Simulation summary

diamond cubic Si (Fd-3m, cubic), Ca at an interstitial site (Ca_{i}), charge +1, spin 1/2, about C3v symmetry, nucleus: Ca with 10 Si at 2.55 to 2.83 Å, part of the defect and with the most spin by PBEsol on HSE06 geometries (remark: probably depends on the cell's size) => C_Q(⁴³Ca) 0.30 MHz, integrated spin magnetization in the atom's Voronoi volume 0.057 electrons